Calculated properties

PET-OMat-S (machine-learned potential) gives a Lu_Nb center in NbS (niobium monosulfide) in P3m1 (1/18 substitution) an energy of substitution of -1.5 eV.
SevenNet-l3i5 (machine-learned potential) predicts that Bi substituting for Sn in HfTaSnSe6 in P3m1 (1 in 4) (remark: doubtful: it includes the strain energy of another functional's geometry) has an energy of substitution of 0.6 eV.
r2SCAN gives a neutral V_As center (next to 6 Hf) in As4 Hf3 Sr1 in P63/mmc (48-atom simulation cell) an average outward movement of the atoms coordinating the defect site of 0.105 Å and a largest displacement magnitude among host-lattice atoms of 0.148 Å.
PBEsol gives ordered Ga0.25Al0.75P0.5Sb0.5 in Cm (remark: doubtful: two programs disagree under PBEsol) an effective mass of electrons of 0.17 mₑ.